Compound & Space group & Case & Theory & Result & experiment \\
\hline
Y$_2$Ir$_3$Si (20$\bar{2}$5) & R$\bar{3}$m & - & r²SCAN & surface energy per unit area 1.72 J m⁻² & - \\
In$_5$Se$_5$Cl & P2$_1$/m & - & r²SCAN & computed Kane energy E$_P$ of the lowest direct interband transition 0.00 eV & - \\
Ba2Pt3Ge5 & Ibam & (101) surface & r²SCAN & E$_{vac}$ − E$_F$ 3.50 eV & - \\
Dy$_5$AuTl$_4$ & P4/mmm & - & GGA-PBEsol & volume per atom 25.1 A^3/atom & - \\
bismuth orthoborate & P2$_1$/c & - & phonons at Γ and the response to a field (r2SCAN) & static dielectric constant used in AMSET 17.2; ħω_po 49 meV & - \\
CaIr2GaSi & P4/nmm & (101) surface & r²SCAN & surface energy per unit area 1.55 J m⁻² & - \\
YCrB$_4$ & Pbam & - & r²SCAN & mass per unit volume 5.18 g/cm³; energy above the convex hull of competing phases -113 meV atom⁻¹; cohesive energy 6.10 eV per atom; N(E$_F$) 0.04 per eV per atom & density 5.14 g/cm³ (YCrB4 type) \\
Sb$_2$TeS$_2$ & R$\bar{3}$m & - & HSE06+D3 & computed E$_{gap}$ 1.14 eV & - \\
Fe6Ga2B & Fm-3m & (110) surface & r²SCAN & E$_{vac}$ − E$_F$ 4.39 eV & - \\
scheelite SrWO4 & I41/a & - & Boltzmann equation in r2SCAN & relative coherence contribution to the lattice thermal conductivity at 300 K (BTE, r2SCAN) 8.05 %; ratio of largest to smallest principal lattice thermal conductivity at 300 K from the phonon Boltzmann equation at the r²SCAN level 1.05; 300 K lattice thermal conductivity (LTC) in the lowest-κ direction from r2SCAN Boltzmann transport calculations 3.02 W/mK; ⟨Γ/ω⟩ (phonon BTE, r2SCAN, 300 K) 2.24 %; avg. lattice thermal conductivity (LTC) at 300 K with the r2SCAN meta-GGA 3.12 W/mK & thermal conductivity 3 W/(m K) (single crystal, 298 K) \\
CaTi$_2$SnO$_6$ & Amm2 & - & r2SCANh, of the electrons alone, at long wavelengths & birefringence Δn 0.056; index of refraction 2.184 & - \\
2H delafossite silver aluminum oxide & - & - & PBEsol, with HSE06's band energies & percentage of n-type resistivity due to acoustic-phonon scattering, rounded to the nearest 5% 25 %; τ$_m$ (electrons) 36 fs; electron mobility μ$_e$ along the most favorable axis, from full electron–phonon matrix elements 220 cm² V⁻¹ s⁻¹; n-type Seebeck coefficient magnitude predicted by that model for 10¹⁸ carriers/cm³ 390 uV/K; HSE06 electron DOS effective mass 0.64 m0; basal-plane electron mobility (tetragonal, trigonal or hexagonal crystal) 71 cm² V⁻¹ s⁻¹ & - \\